Calculated properties

Q: What does DFT-HSE06 give for MgS2O3 (Pnma)?
A: The theoretical smallest direct band-gap energy E_g,dir is 5.65 eV.

Task: estimate the DFT-r2SCAN result for ordered ZrW0.75Mo1.25 (P-6m2).
Answer: ρ 10.51 g/cm³, cohesion energy 6.34 eV/atom and DOS at the Fermi level 0.477 per eV per atom

Task: estimate the r²SCAN+rVV10 result for a (100)-oriented surface of YZr2O5Cl (P2_1/c).
Answer: IP 6.81 eV

Task: estimate the DFT-r2SCAN result for Ta6B4C5 (C2/m).
Answer: atomic volume 10.1 Å³ per atom